DFT results

YSc3InN5 (Imm2), (010) surface, 9.2 Å film | PBE | ionization potential (IP): 3.8 eV
cubic SrF2 (Fm-3m), (111) surface, 13.2 Å film | HSE06@PBE | ionization potential (IP): 9.5 eV [measured: SrF2 (Fm-3m): ionisation energy = 10.96 eV (printed as work function, counted from valence band top)]
BaNCSCl(010) slab (P2_1/m), film 7.0 angstroms in thickness | r²SCAN | CBM depth below vacuum: 1.3 eV
C (carbon), nanosheet, +3.2% in-plane biaxial strain | LAK | calculated electronic gap between occupied and empty levels: 0.000 eV
Al2CoCu(110) slab (P4/mmm), film 6.0 angstroms in thickness | PBEsol | work function Φ: 4.8 eV
FeCoSi4 (R-3m), Fe-site Zn, 1/4 substitution | PBE | unit-cell parameter a: 3.828 Å | unit-cell parameter c: 18.75 Å | mean distance between the dopant and its 8 nearest neighbours: 2.484 Å | atomic volume change ΔΩ/Ω0: 2.349 %
MnNbP2(10-10) slab (P-3m1), film 8.6 angstroms in thickness | PBE | specific surface energy: 1.4 J m⁻²
Ti3TaSi4 (Pmmm) | WC | calculated band gap: 0.0 eV